Calculated properties

Crystal & Space group & System & Theory & Result \\
\hline
SrCaMg₂Ag₄ & Pmm2 & under biaxial strain of -1.2% in the (010) plane & r2SCAN & a-axis lattice constant 4.696 Å; unit cell dimension b 7.217 Å; c-axis lattice parameter 5.703 Å; density ρ 5.222 g/cm3; avg. NN distance r_NN 2.893 Å; minimum distance from Ca to its nearest neighbors 3.128 Å \\
Ni2CuAl3 & P3m1 & on the lattice of Ni2AgAl3 & WC & calculated band-gap energy 0.0 eV \\
ZrAu₅Ag₂ & I4/mmm & - & LAK & N(E) within ~0.2 eV of E_F 0.332 states/eV per atom \\
VW₄S₆Se₄ & P3m1 & - & optB88-vdW & net magnetic moment μ 0.0 μB/atom \\